Compound  Method  Remark  Result
CH3CO adsorbed on Ir(211)  rev-vdW-DF2  this method missed its lab check  formation energy (against CH4(g), H2O(g) and H2(g)) 0.84 eV
NH2N adsorbed on Mo(110)  rev-vdW-DF2  this method missed its lab check  formation energy (against NH3(g) and H2(g)) -0.33 eV